Simulation summary

Task: estimate the r2SCAN result for Y3MnGaS7 (P63).
Answer: volume per atom 20.8 Å³ per atom

Task: estimate the r2SCAN result for LaRhCu4 (Cmmm).
Answer: G 51.8 GPa, Young's modulus 137 GPa, Poisson's ratio ν 0.32, volumetric mass density 8.79 g/cm³, bulk modulus under hydrostatic loading 128 GPa and elastic anisotropy index Aᵁ 0.24

Q: What does r2SCAN give for CuCrRuO6 (P-31c)?
A: The volume per atom is 9.9 Å³ per atom.

Task: estimate the HSE06 result for TlBiCoF6 (P3).
Answer: calculated min. direct gap 4.90 eV and calculated fundamental gap including spin–orbit effects 4.22 eV